Computed values

Compound & Symmetry & System & Method & Result \\
\hline
shirokshinite (KNaMg$_2$Si$_4$O$_{10}$F$_2$) & - & -1.5% uniaxial strain along [100] & DFT-r2SCAN & unit cell dimension a 5.212 Å; b-axis lattice constant 9.128 Å; c-axis length 10.25 Å; crystallographic density D$_x$ 2.920 g/cm3; mean nearest-neighbour (NN) spacing 1.788 Å; minimum first-shell distance around Si 1.584 Å \\
V$_6$IrCo & Pm$\bar{3}$ & - & DFT-r2SCAN & EPC constant λ 0.254; electronic MFP λ$_e$ (T = 300 K) 6.476 nm \\
Co$_4$Rh & I4/m & -1% biaxial strain in the (001) plane & DFT-r2SCAN & electronic DOS in a window of about ±0.2 eV centered on the Fermi energy 0.801 states/eV per atom; spin polarisation near the Fermi level -65.13 %; maximum atom-resolved spin moment 2.017 μB; elastic strain energy 1.777 meV atom⁻¹ \\
Cu$_2$AlGaO$_4$ & P$\bar{6}$m2 & 2 + 2 superlattice & PET-MAD-S 1.6 (machine-learned potential) & bulk modulus B$_0$ 175 GPa \\
Zn$_2$PbSiSbP$_3$ & P1 & - & PET-MAD-S 1.6 (machine-learned potential) & ΔH$_f$ -0.14 eV per atom \\
CaRh3SiGe & P-6m2 & - & DFT-r2SCAN & electronic DOS in a window of about ±0.2 eV centered on the Fermi energy 0.339 states/eV per atom; orientationally averaged unscreened plasma frequency 5.114 eV; basal-plane Drude plasma energy ħω_p 3.009 eV; c-axis Drude plasma frequency 7.769 eV; product of resistivity and electron mean free path, averaged over directions 14.32 10⁻¹⁶ Ω m²; product of resistivity and electron mean free path in the ab plane 32.96 10⁻¹⁶ Ω m² \\
ScPtPd$_2$ & P4/mmm & at 10 GPa & DFT-HSE06 & lowest zone-centre optic mode frequency (negative when imaginary) 138.3 1/cm \\
HfCrC & P3m1 & - & DFT-PBEsol & mean atomic volume 12.6 Å3/atom \\
Pd$_2$Cd$_5$Au & Cmmm & - & DFT-r2SCAN & electronic DOS in a window of about ±0.2 eV centered on the Fermi energy 0.312 states/eV per atom \\
Pd$_5$Al$_7$ & I4mm & - & DFT-HSE06 & mean atomic volume 16.5 Å3/atom \\
Ba$_2$AuP & Fm$\bar{3}$m & - & DFT-r2SCAN & electron effective mass m* 0.17 m0 \\
TaNbMo$_2$C$_3$ & R3m & - & PET-MAD-S 1.6 (machine-learned potential) & mean atomic volume 11.8 Å3/atom \\
CsKPbF6 & P3m1 & -2% biaxial strain in the (0001) plane & DFT-r2SCAN & elastic strain energy 2.201 meV atom⁻¹; ⟨σ$_∥$⟩ (tension positive) -0.992 GPa \\
SrZn$_2$Al$_2$ & Fmmm & - & BLYP & electronic DOS in a window of about ±0.4 eV centered on the Fermi energy 0.412 states/eV per atom \\
Mo$_4$Se$_3$ & R$\bar{3}$m & on the lattice of Bi4Se3 & optB86b-vdW & net spin moment 0.83 Bohr magnetons per atom \\
CsPbTlCl$_6$ & P312 & - & DFT-HSE06 & calculated band gap 3.07 eV \\